Calculated properties

| formula | symmetry | system | method | remark | result |
|---|---|---|---|---|---|
| C4Cl6 | C2/m | at 1.5 GPa | HSE06+D3 | doubtful: two programs disagree under rVV10 | electron effective mass m* 1.26 m₀ |
| FeCoAl2 intermetallic | P4/mmm | - | EAM (force field) | - | bulk elastic modulus 119 GPa |